Formula  Symmetry  System  Functional  Remark  ¹⁷O isotropic hyperfine coupling constant [MHz]  Axial component of the ¹⁷O hyperfine tensor, (A∥ − A_iso)/2 [MHz]
HfZrO4  Pc  Mg substitutional on Hf neighboring a N substitutional on O (Mg(Hf)–N(O)), polar orthorhombic phase, Hf and Zr in alternate (001) planes, charge +2, spin 1/2, on the O site with 2 Hf and 1 Zr at a mean 2.11 Å, about C1 symmetry, nucleus: O with 1 N at 1.36 Å, 2 Zr at 2.25 to 2.40 Å and 1 Mg at 2.33 Å, 1.36 Å from the atom with the most spin  r2SCAN on HSE06 geometries  in a test radical the isotropic part was over 25% off the all-electron value  -25.0  -24.6